Computed values

With mBEEF, we obtain for Ca₂SrAs₂ [#164] (ε_biax = +2.4% in the (0001) plane) a strain energy Es of 8.268 meV/atom and a mean biaxial stress (tension positive) of 1.712 GPa. With rVV10, we obtain for Sr₄Cl₃FAt₄ [#121] a me* of 0.22 m_0. With r2SCAN, we obtain for NaHCl₂ [#58] a crystal density of 1.902 g/cm^3, a mean distance to the closest neighbouring atom of 1.865 angstrom, a lattice constant a of 5.852 angstrom, a b of 6.867 angstrom, a unit cell dimension c of 4.123 angstrom and an avg. NN distance (Cl) of 1.555 angstrom. With r2SCAN, we obtain for V₆GeAs [#200] an E_form of -0.46 eV per atom.